Computed values

* m-ZrO2, C interstitial, total magnetic moment 1 μB for q = -3 and 0 μB for q = -4, metastable configuration at q = -3: DFT (r2SCAN) (remark: one charge is never the lowest (negative U); the same atoms are lower as another defect; the host also self-traps holes; such energies were too low in their lab check) vertical emission energy if radiative (hole capture at charge -4) 1.59 eV, vertical photoionization energy (hole release from charge -3) 3.99 eV
* amorphous In-Ga-Zn oxide (In:Ga:Zn = 3:1:1), In atom (bonded to 5 O; 3.88 Å from the defect) at an O vacancy (charge 0; the missing O was bonded to 2 In and 1 Ga; nearest metals In at 1.4 Å, Ga at 1.8 Å, In at 2.9 Å, In at 3.3 Å and Zn at 3.5 Å): HSE06 on r²SCAN geometries (remark: such values missed their lab check, which had only other elements; a learned potential made the glass; includes a lasting rearrangement of the glass) quadrupole coupling C_Q of ¹¹⁵In 319 MHz
* amorphous SiOC (9 at.% C, no H, modeled as Si42C10O64), reaction Si-O + H2S → Si-SH + H-O of one molecule with one Si-O bond, in the reactant complex for cleavage of one typical Si–O bond (length 1.63 Å, Si–O–Si angle 134°, Si center bound to 4 O, departing O to 2 Si): r²SCAN+rVV10 (remark: the glass is a bond-switching model) distance from the attacked Si to the leaving O 1.63 Å, distance from the attacked Si to the molecule's S 4.48 Å, distance from the molecule's S to the transferred H 1.34 Å, distance from the leaving O to the transferred H 5.49 Å
* zinc–oxygen bond breaking in Zn(OH)(H2O)2–OSn(OH)3 on reaction with HF in water (cluster model of an oxide of indium, gallium, zinc or tin, for example IGZO or ITO), pathway with the entering group first bound to the metal, at 1 M etchant with 3 more explicit waters: ωB97M-V/SMD//B3LYP-D4 (remark: this method missed its lab check; the metal has fewer neighbors than in many solids, so may react far more easily than its film; the metal may hold too few waters; ωB97M-V's barriers on metals are below measured ones; forms with a further bridge, which can be much lower, were left out) Gibbs energy barrier at 25 °C (largest rise from the reactants or any minimum reached first) 41.9 kJ/mol, log10 of the Eyring rate per bond in s⁻¹ (25 °C, 1 mol/L of etchant) 5.4